Crystal & Space group & Functional & Share of the positive part of the expansion at 300 K that modes with a negative Grüneisen parameter cancel, by PBEsol [%] \\
\hline
KNO & P2$_{1}$/c, no. 14 & PBEsol & 0.0 \\